{"formula": "a single W adatom at a close-packed step of Ta(110)", "xc": "transition-state theory on r2SCAN+rVV10 with PBEsol's prefactor", "remark": "this method missed its lab check on barriers; the program warned about an electronic state; the slab's magnetism may be an artefact; the prefactor is assumed, and may be tenfold off", "per-path rate constant for interlayer exchange down the step at 25 °C [s⁻¹]": 1.9e+08, "per-path rate constant for interlayer exchange down the step at 100 °C [s⁻¹]": 1.2e+09, "per-path rate constant for interlayer exchange down the step at 250 °C [s⁻¹]": 9.9e+09, "per-path rate constant for interlayer exchange down the step at 400 °C [s⁻¹]": 3.2e+10}
{"formula": "single Hf adatom at an A step (with a square microfacet) of Ag(111)", "xc": "transition-state theory on RPBE with r2SCAN+rVV10's prefactor", "remark": "the same calculation in r2SCAN+rVV10 missed its lab check on barriers; the adatom is metastable, as it's lower once it enters or rearranges the surface; the prefactor is assumed, and may be tenfold off; only a scale, as the barrier is under 3 kT", "per-path rate constant for interlayer exchange down the step at 400 °C [s⁻¹]": 1.2e+11}
{"formula": "a single Cu adatom at an A step (with a square microfacet) of Au(111)", "xc": "transition-state theory on r2SCAN+rVV10", "remark": "this method missed its lab check on barriers; the prefactor is assumed, and may be tenfold off", "per-path rate constant for interlayer exchange down the step at 25 °C [s⁻¹]": 1.3e+10, "per-path rate constant for interlayer exchange down the step at 100 °C [s⁻¹]": 3.7e+10}
{"formula": "a single Fe adatom at an A step (with a square microfacet) of Re(0001)", "xc": "transition-state theory on PBEsol with r2SCAN+rVV10's prefactor", "remark": "the same calculation in r2SCAN+rVV10 missed its lab check on barriers; the prefactor is assumed, and may be tenfold off", "per-path rate constant for interlayer exchange down the step at 25 °C [s⁻¹]": 5.0, "per-path rate constant for interlayer exchange down the step at 100 °C [s⁻¹]": 1100, "per-path rate constant for interlayer exchange down the step at 250 °C [s⁻¹]": 560000, "per-path rate constant for interlayer exchange down the step at 400 °C [s⁻¹]": 1.7e+07}
{"formula": "single Pt adatom at a close-packed step on vicinal Nb(110)", "xc": "transition-state theory on RPBE with PBEsol's prefactor", "remark": "the same calculation in r2SCAN+rVV10 missed its lab check on barriers; the slab's magnetism may be an artefact; the prefactor is assumed, and may be tenfold off", "per-path rate constant for interlayer exchange down the step at 25 °C [s⁻¹]": 0.39, "per-path rate constant for interlayer exchange down the step at 100 °C [s⁻¹]": 130, "per-path rate constant for interlayer exchange down the step at 250 °C [s⁻¹]": 90000, "per-path rate constant for interlayer exchange down the step at 400 °C [s⁻¹]": 3.4e+06}
{"formula": "single Rh adatom at a close-packed step on vicinal Al(100)", "xc": "transition-state theory on r2SCAN+rVV10", "remark": "this method missed its lab check on barriers; the adatom is metastable, as it's lower once it enters or rearranges the surface; the prefactor is assumed, and may be tenfold off; only a scale, as the barrier is under 3 kT", "per-path rate constant for interlayer exchange down the step at 25 °C [s⁻¹]": 2e+12, "per-path rate constant for interlayer exchange down the step at 100 °C [s⁻¹]": 2e+12, "per-path rate constant for interlayer exchange down the step at 250 °C [s⁻¹]": 2.1e+12, "per-path rate constant for interlayer exchange down the step at 400 °C [s⁻¹]": 2.1e+12}
{"formula": "single Cr adatom at an A step (with a square microfacet) of Rh(111)", "xc": "transition-state theory on RPBE with PBEsol's prefactor", "remark": "the same calculation in r2SCAN+rVV10 missed its lab check on barriers; the prefactor is assumed, and may be tenfold off", "per-path rate constant for interlayer exchange down the step at 25 °C [s⁻¹]": 1.3e+06, "per-path rate constant for interlayer exchange down the step at 100 °C [s⁻¹]": 2.5e+07, "per-path rate constant for interlayer exchange down the step at 250 °C [s⁻¹]": 7.3e+08, "per-path rate constant for interlayer exchange down the step at 400 °C [s⁻¹]": 4.7e+09}
{"formula": "single palladium adatom at the B-type step edge, with its triangular microfacet, on copper (111)", "xc": "transition-state theory on PBEsol with r2SCAN+rVV10's prefactor", "remark": "the same calculation in r2SCAN+rVV10 missed its lab check on barriers; the prefactor is assumed, and may be tenfold off; only a scale, as the barrier is under 3 kT", "per-path rate constant for interlayer exchange down the step at 250 °C [s⁻¹]": 1.9e+11, "per-path rate constant for interlayer exchange down the step at 400 °C [s⁻¹]": 3.1e+11}